With r²SCAN, we obtain for Ag2W2O7 (space group P-1) (remark: without LO-TO splitting) an ω_max(Γ) of 982 cm^-1.

With r²SCAN, we obtain for Li2CaTa2O7 (space group Cmcm) (remark: has imaginary modes; without LO-TO splitting) an ω_max(Γ) of 929 cm^-1.

With r²SCAN+rVV10, we obtain for LaCuTeSe (space group P21/c) (remark: without LO-TO splitting) an ω_max(Γ) of 187 cm^-1.

Calculations on SrGaO(BO3) (space group Pbam) with r²SCAN (remark: has imaginary modes; without LO-TO splitting) yield an ω_max(Γ) of 1365 cm^-1.

Calculations on BaSn2 (space group P-3m1) with r²SCAN (remark: without LO-TO splitting) yield an ω_max(Γ) of 156 cm^-1.

With r²SCAN, we obtain for Na5PaS5 (space group C2/m) (remark: without LO-TO splitting) an ω_max(Γ) of 338 cm^-1.

Calculations on C7H2NBr2Cl (space group P21/m) with r²SCAN+rVV10 (remark: without LO-TO splitting) yield an ω_max(Γ) of 3210 cm^-1.

Calculations on K3Gd(PO4)2 (space group P21/m) with r²SCAN (remark: without LO-TO splitting) yield an ω_max(Γ) of 1104 cm^-1.

With r²SCAN, we obtain for Mg2MnTiN4 (space group P2/m) (remark: has imaginary modes; without LO-TO splitting) an ω_max(Γ) of 713 cm^-1.

Calculations on Sn4SeS3 (space group Pm) with r²SCAN+rVV10 (remark: without LO-TO splitting) yield an ω_max(Γ) of 281 cm^-1.

With r²SCAN+rVV10, we obtain for PtB2S4O16 (space group P-1) (remark: without LO-TO splitting) an ω_max(Γ) of 1407 cm^-1.

Calculations on Sr2MgAsP (space group Cmc21) with r²SCAN+rVV10 (remark: without LO-TO splitting) yield an ω_max(Γ) of 321 cm^-1.